Simulation summary

Compound & Space group & Method & Energy of mixing from Hf3N4 and Zr3N4 in the C2/m structure [meV/atom] \\
\hline
monoclinic Zr$_{2}$HfN$_{4}$ & Cm & RPA@r2SCAN & 2.537 \\